The reaction Ga-O + HBr → Ga-Br + H-O of one molecule with one Ga-O bond in amorphous phase of InGaZnO4 (at a 1.89 Å Ga–O bond taken as representative, attacked Ga coordinated to 5 O, leaving O to 2 Ga, 1 Zn and 1 In at angles of 97°, 99° and 136° to the bond) was studied in rev-vdW-DF2 on r2SCAN+rVV10 geometries (remark: the same calculation in r2SCAN+rVV10 missed its lab check on reaction energies; a learned potential made the glass; other bonds change too; the search is unsure in glasses with a metal; the molecule falls apart with no barrier; the attacked bond doesn't fully break; includes a lasting rearrangement of the glass), where its product-state energy with the free molecule plus empty glass as the zero of energy (negative = more stable) equals 1.24 eV. Within RPBE//r2SCAN+rVV10, the reaction Cl* + H* → HCl(g) (recombinative desorption) at an adatom and the nearest rest atom (N-H and In-Cl) on otherwise H-covered InN(0001)-2×2 with N adatoms (1.30 nm² cell) (remark: not checked against measurements; a structure isn't fully relaxed) is found to have an E_rxn to fully separated products of 3.48 eV. the reaction Al(CH3)2* + RuCl4* → Al(CH3)2Cl* + RuCl3* on Al/Ru-terminated RuAl(110) was studied in rev-vdW-DF2 (remark: this method puts whole depositions too far uphill), where its ΔE_rxn (species adsorbed separately) equals 0.39 eV. Within RPBE//rev-vdW-DF2, RuCl4* → RuCl3* + Cl* on Ru/Si-terminated CsCl-type RuSi(110) with 14.4 Si/nm² preadsorbed (surface cell area 0.97 nm²) (remark: this method puts whole depositions too far uphill; the surface itself rearranges; the layer rearranges into a higher form than its reference, and a lower one may exist; an adsorbed state may be short-lived) is found to have a ΔE_rxn (species adsorbed separately) of -1.93 eV. The reaction OMe* → O* + CH3* (ligand's decomposition on a metal; following MeOH → OMe* + H) on bare Al(111) (1.10 nm² cell) was studied in rev-vdW-DF2//r2SCAN+rVV10 (remark: not checked against measurements), where its reaction energy ΔE equals -1.76 eV. Within RPBE//rev-vdW-DF2, the elementary step N2O(ad) → N2(ad) + O(ad) on acac-modified Ir(111) (ligand density 3.1 nm⁻²) (1.61 nm² cell, acac: acetylacetonate) (remark: not checked against measurements; an adsorbed state may be short-lived; the layer rearranges into a lower form than its reference; the layer has a lower arrangement that the search missed; the search may have missed a lower arrangement of the layer) is found to have a ΔE_rxn (species adsorbed separately) of -1.58 eV. Within r2SCAN+rVV10//rev-vdW-DF2, C-N bond scission in adsorbed CN to give C* + N* on Ni/Si-terminated NiSi(111) (remark: not checked against measurements; the surface itself rearranges) is found to have a ΔE_rxn (species adsorbed separately) of -0.16 eV. the AlCl dissociation step on Al-terminated NiAl(100) (AlCl(a) → Al(a) + Cl(a)) was studied in r2SCAN+rVV10//rev-vdW-DF2 (remark: this method puts whole depositions too far uphill), where its ΔE_rxn (species adsorbed separately) equals -0.38 eV. Within rev-vdW-DF2, the reaction HI* → H* + I* on Ru(0001) precovered with 1.9 chd per nm² (1.59 nm² cell, chd: 1,3-cyclohexadiene) (remark: not checked against measurements) is found to have a ΔE_rxn (species adsorbed separately) of -2.33 eV. the reaction Mo(acac)2* + H* → Mo(acac)* + Hacac* on Mo(111) (Hacac: acetylacetone (enol), acac: acetylacetonate) was studied in optB88-vdW//rev-vdW-DF2 (remark: this method puts whole depositions too far uphill), where its ΔE_rxn (species adsorbed separately) equals 0.93 eV. Within r2SCAN+rVV10//rev-vdW-DF2, conversion of the ring species cyclo[CH2CH2CH2CHCH]* to cyclo[CH2CH2CHCHCH]* with release of H* onto Hf/N-terminated HfN(100) (remark: not checked against measurements) is found to have a ΔE_rxn (species adsorbed separately) of -0.17 eV. Within optB88-vdW//rev-vdW-DF2, the reaction CH3CH2CH2CH* → CH3CH2CH2C* + H* on Rh(100) (remark: not checked against measurements) is found to have a ΔE_rxn (species adsorbed separately) of -0.78 eV.